r2SCAN+rVV10 run on amorphous Al0.79Y0.21O1.5 (remark: a learned potential made the glass) finished: harmonic specific heat at 100 K = 0.213 J g⁻¹ K⁻¹, harmonic specific heat at 150 K = 0.357 J g⁻¹ K⁻¹, harmonic specific heat at 200 K = 0.480 J g⁻¹ K⁻¹, harmonic specific heat at 250 K = 0.580 J g⁻¹ K⁻¹, harmonic specific heat at room temperature = 0.658 J g⁻¹ K⁻¹, harmonic specific heat at 400 K = 0.764 J g⁻¹ K⁻¹
r2SCAN+rVV10 run on amorphous Ge31S50Se19 (remark: a learned potential made the glass) finished: harmonic specific heat at 100 K = 0.251 J g⁻¹ K⁻¹, harmonic specific heat at 150 K = 0.325 J g⁻¹ K⁻¹, harmonic specific heat at 200 K = 0.371 J g⁻¹ K⁻¹, harmonic specific heat at 250 K = 0.399 J g⁻¹ K⁻¹, harmonic specific heat at room temperature = 0.417 J g⁻¹ K⁻¹, harmonic specific heat at 400 K = 0.437 J g⁻¹ K⁻¹
r2SCAN run on amorphous Fe0.56Ti0.2B0.24 (remark: a learned potential made the glass) finished: harmonic specific heat at 500 K = 0.537 J g⁻¹ K⁻¹, harmonic specific heat at 600 K = 0.547 J g⁻¹ K⁻¹
r2SCAN+rVV10 run on amorphous AlBaSrOxNy (Al:Ba:Sr = 76:12:12, O:N = 69:31) (remark: a learned potential made the glass) finished: harmonic specific heat at 500 K = 0.710 J g⁻¹ K⁻¹, harmonic specific heat at 600 K = 0.743 J g⁻¹ K⁻¹
r2SCAN+rVV10 run on amorphous Ge0.2As0.26Se0.54 (remark: a learned potential made the glass) finished: harmonic specific heat at 500 K = 0.319 J g⁻¹ K⁻¹, harmonic specific heat at 600 K = 0.321 J g⁻¹ K⁻¹
r2SCAN+rVV10 run on amorphous Si0.5La0.39P0.11O1.86 (remark: a learned potential made the glass) finished: harmonic specific heat at 500 K = 0.586 J g⁻¹ K⁻¹, harmonic specific heat at 600 K = 0.615 J g⁻¹ K⁻¹
r2SCAN+rVV10 run on amorphous ZrLaOxNy (Zr:La = 70:30, O:N = 80:20) (remark: a learned potential made the glass) finished: harmonic specific heat at 500 K = 0.461 J g⁻¹ K⁻¹, harmonic specific heat at 600 K = 0.474 J g⁻¹ K⁻¹
r2SCAN+rVV10 run on amorphous Si0.62Al0.18P0.13Mg0.07O1.905 (remark: a learned potential made the glass) finished: harmonic specific heat at 100 K = 0.269 J g⁻¹ K⁻¹, harmonic specific heat at 150 K = 0.423 J g⁻¹ K⁻¹, harmonic specific heat at 200 K = 0.551 J g⁻¹ K⁻¹, harmonic specific heat at 250 K = 0.659 J g⁻¹ K⁻¹, harmonic specific heat at room temperature = 0.748 J g⁻¹ K⁻¹, harmonic specific heat at 400 K = 0.884 J g⁻¹ K⁻¹
r2SCAN+rVV10 run on amorphous Si66Al34 oxynitride with 40% N (remark: a learned potential made the glass) finished: harmonic specific heat at 100 K = 0.213 J g⁻¹ K⁻¹, harmonic specific heat at 150 K = 0.371 J g⁻¹ K⁻¹, harmonic specific heat at 200 K = 0.512 J g⁻¹ K⁻¹, harmonic specific heat at 250 K = 0.632 J g⁻¹ K⁻¹, harmonic specific heat at room temperature = 0.732 J g⁻¹ K⁻¹, harmonic specific heat at 400 K = 0.881 J g⁻¹ K⁻¹
r2SCAN+rVV10 run on amorphous Zr0.58Ta0.3Si0.12O2.15 (remark: a learned potential made the glass) finished: harmonic specific heat at 500 K = 0.472 J g⁻¹ K⁻¹, harmonic specific heat at 600 K = 0.490 J g⁻¹ K⁻¹
r2SCAN+rVV10 run on amorphous C-H (22 at.% H, balance C, 2.661 g/cm3) (remark: a learned potential made the glass; the glass is under strong stress) finished: harmonic specific heat at 500 K = 1.36 J g⁻¹ K⁻¹, harmonic specific heat at 600 K = 1.58 J g⁻¹ K⁻¹
r2SCAN+rVV10 run on amorphous Al0.83Lu0.12Si0.05O1.525 (remark: a learned potential made the glass) finished: harmonic specific heat at 100 K = 0.189 J g⁻¹ K⁻¹, harmonic specific heat at 150 K = 0.317 J g⁻¹ K⁻¹, harmonic specific heat at 200 K = 0.430 J g⁻¹ K⁻¹, harmonic specific heat at 250 K = 0.523 J g⁻¹ K⁻¹, harmonic specific heat at room temperature = 0.597 J g⁻¹ K⁻¹, harmonic specific heat at 400 K = 0.699 J g⁻¹ K⁻¹
r2SCAN run on amorphous Fe0.64Mo0.13B0.23 (remark: a learned potential made the glass) finished: harmonic specific heat at 100 K = 0.216 J g⁻¹ K⁻¹, harmonic specific heat at 150 K = 0.306 J g⁻¹ K⁻¹, harmonic specific heat at 200 K = 0.361 J g⁻¹ K⁻¹, harmonic specific heat at 250 K = 0.396 J g⁻¹ K⁻¹, harmonic specific heat at room temperature = 0.419 J g⁻¹ K⁻¹, harmonic specific heat at 400 K = 0.446 J g⁻¹ K⁻¹
r2SCAN+rVV10 run on amorphous Hf0.42Si0.24Zr0.23Al0.11O1.945 (remark: a learned potential made the glass) finished: harmonic specific heat at 500 K = 0.463 J g⁻¹ K⁻¹, harmonic specific heat at 600 K = 0.483 J g⁻¹ K⁻¹
r2SCAN+rVV10 run on amorphous Bi0.59Nb0.41O1.91 (remark: a learned potential made the glass) finished: harmonic specific heat at 100 K = 0.150 J g⁻¹ K⁻¹, harmonic specific heat at 150 K = 0.207 J g⁻¹ K⁻¹, harmonic specific heat at 200 K = 0.249 J g⁻¹ K⁻¹, harmonic specific heat at 250 K = 0.279 J g⁻¹ K⁻¹, harmonic specific heat at room temperature = 0.301 J g⁻¹ K⁻¹, harmonic specific heat at 400 K = 0.329 J g⁻¹ K⁻¹
r2SCAN+rVV10 run on amorphous Zr0.57Ta0.27Al0.16O2.055 (remark: a learned potential made the glass) finished: harmonic specific heat at 100 K = 0.156 J g⁻¹ K⁻¹, harmonic specific heat at 150 K = 0.244 J g⁻¹ K⁻¹, harmonic specific heat at 200 K = 0.314 J g⁻¹ K⁻¹, harmonic specific heat at 250 K = 0.367 J g⁻¹ K⁻¹, harmonic specific heat at room temperature = 0.406 J g⁻¹ K⁻¹, harmonic specific heat at 400 K = 0.457 J g⁻¹ K⁻¹
r2SCAN+rVV10 run on amorphous HfLuSiOxNy (Hf:Lu:Si = 50:39:11, O:N = 53:47) (remark: a learned potential made the glass) finished: harmonic specific heat at 500 K = 0.299 J g⁻¹ K⁻¹, harmonic specific heat at 600 K = 0.309 J g⁻¹ K⁻¹
r2SCAN+rVV10 run on amorphous Hf0.52Si0.32Sr0.16O1.84 (remark: a learned potential made the glass) finished: harmonic specific heat at 500 K = 0.419 J g⁻¹ K⁻¹, harmonic specific heat at 600 K = 0.437 J g⁻¹ K⁻¹
r2SCAN+rVV10 run on amorphous B45N40H15 at 2.411 g/cm³ (remark: a learned potential made the glass) finished: harmonic specific heat at 100 K = 0.155 J g⁻¹ K⁻¹, harmonic specific heat at 150 K = 0.331 J g⁻¹ K⁻¹, harmonic specific heat at 200 K = 0.527 J g⁻¹ K⁻¹, harmonic specific heat at 250 K = 0.723 J g⁻¹ K⁻¹, harmonic specific heat at room temperature = 0.908 J g⁻¹ K⁻¹, harmonic specific heat at 400 K = 1.22 J g⁻¹ K⁻¹
r2SCAN+rVV10 run on amorphous SiMgOxNy (Si:Mg = 88:12, O:N = 41:59) (remark: a learned potential made the glass) finished: harmonic specific heat at 500 K = 0.972 J g⁻¹ K⁻¹, harmonic specific heat at 600 K = 1.04 J g⁻¹ K⁻¹
r2SCAN+rVV10 run on amorphous BSiAlOxNy (B:Si:Al = 64:19:17, O:N = 50:50) (remark: a learned potential made the glass) finished: harmonic specific heat at 500 K = 1.14 J g⁻¹ K⁻¹, harmonic specific heat at 600 K = 1.24 J g⁻¹ K⁻¹
r2SCAN+rVV10 run on amorphous HfSiOxNy (Hf:Si = 62:38, O:N = 63:37) (remark: a learned potential made the glass) finished: harmonic specific heat at 100 K = 0.124 J g⁻¹ K⁻¹, harmonic specific heat at 150 K = 0.186 J g⁻¹ K⁻¹, harmonic specific heat at 200 K = 0.238 J g⁻¹ K⁻¹, harmonic specific heat at 250 K = 0.279 J g⁻¹ K⁻¹, harmonic specific heat at room temperature = 0.312 J g⁻¹ K⁻¹, harmonic specific heat at 400 K = 0.358 J g⁻¹ K⁻¹
r2SCAN run on amorphous Co0.59Sc0.06B0.35 (remark: a learned potential made the glass) finished: harmonic specific heat at 500 K = 0.553 J g⁻¹ K⁻¹, harmonic specific heat at 600 K = 0.568 J g⁻¹ K⁻¹
r2SCAN+rVV10 run on amorphous In56Ga24Zn20 oxide (remark: a learned potential made the glass) finished: harmonic specific heat at 500 K = 0.466 J g⁻¹ K⁻¹, harmonic specific heat at 600 K = 0.479 J g⁻¹ K⁻¹
r2SCAN run on amorphous Co0.55Nb0.2Hf0.1Si0.15 (remark: a learned potential made the glass) finished: harmonic specific heat at 500 K = 0.330 J g⁻¹ K⁻¹, harmonic specific heat at 600 K = 0.333 J g⁻¹ K⁻¹
r2SCAN+rVV10 run on amorphous HfSiOxNy (Hf:Si = 80:20, O:N = 52:48) (remark: a learned potential made the glass) finished: harmonic specific heat at 100 K = 0.114 J g⁻¹ K⁻¹, harmonic specific heat at 150 K = 0.167 J g⁻¹ K⁻¹, harmonic specific heat at 200 K = 0.210 J g⁻¹ K⁻¹, harmonic specific heat at 250 K = 0.245 J g⁻¹ K⁻¹, harmonic specific heat at room temperature = 0.271 J g⁻¹ K⁻¹, harmonic specific heat at 400 K = 0.307 J g⁻¹ K⁻¹
r2SCAN run on amorphous Fe0.66Co0.08B0.17C0.09 (remark: a learned potential made the glass) finished: harmonic specific heat at 100 K = 0.228 J g⁻¹ K⁻¹, harmonic specific heat at 150 K = 0.333 J g⁻¹ K⁻¹, harmonic specific heat at 200 K = 0.399 J g⁻¹ K⁻¹, harmonic specific heat at 250 K = 0.442 J g⁻¹ K⁻¹, harmonic specific heat at room temperature = 0.470 J g⁻¹ K⁻¹, harmonic specific heat at 400 K = 0.504 J g⁻¹ K⁻¹
r2SCAN+rVV10 run on amorphous Sn0.34Ga0.33In0.33O1.67 (remark: a learned potential made the glass) finished: harmonic specific heat at 500 K = 0.465 J g⁻¹ K⁻¹, harmonic specific heat at 600 K = 0.481 J g⁻¹ K⁻¹
r2SCAN+rVV10 run on amorphous Ge0.09As0.05Sb0.05Se0.81 (remark: a learned potential made the glass) finished: harmonic specific heat at 500 K = 0.305 J g⁻¹ K⁻¹, harmonic specific heat at 600 K = 0.306 J g⁻¹ K⁻¹
r2SCAN+rVV10 run on amorphous Al0.59Hf0.41O1.705 (remark: a learned potential made the glass) finished: harmonic specific heat at 500 K = 0.499 J g⁻¹ K⁻¹, harmonic specific heat at 600 K = 0.521 J g⁻¹ K⁻¹
r2SCAN+rVV10 run on amorphous P9Se91 (remark: a learned potential made the glass) finished: harmonic specific heat at 500 K = 0.327 J g⁻¹ K⁻¹, harmonic specific heat at 600 K = 0.329 J g⁻¹ K⁻¹
r2SCAN+rVV10 run on amorphous In2O3–SnO2–ZnO (80.5 mol% In2O3, 16.5 mol% SnO2, 3.1 mol% ZnO) (remark: a learned potential made the glass) finished: harmonic specific heat at 100 K = 0.164 J g⁻¹ K⁻¹, harmonic specific heat at 150 K = 0.237 J g⁻¹ K⁻¹, harmonic specific heat at 200 K = 0.293 J g⁻¹ K⁻¹, harmonic specific heat at 250 K = 0.333 J g⁻¹ K⁻¹, harmonic specific heat at room temperature = 0.362 J g⁻¹ K⁻¹, harmonic specific heat at 400 K = 0.397 J g⁻¹ K⁻¹